Calculated properties

With PBE+U, we obtain for Gd2Au2Ga6Si3 (space group I4mm) an E_form of -0.3 eV per atom.

Calculations on Al1 Au6 Cl12 Ga1 (space group #166) with SevenNet-l3i5 (machine-learned potential) (remark: doubtful: it relaxed to a cell whose proportions differ from the given one's by over 8%) yield an E_form of -0.4 eV per atom.

With MACE-MPA-0 (machine-learned potential), we obtain for Sn2PbSi5 (space group Cmm2) an E_form of 0.2 eV per atom.

With DFT-PBEsol, we obtain for Nb3 O8 Zr1 (space group #25) an E_form of -2.7 eV per atom.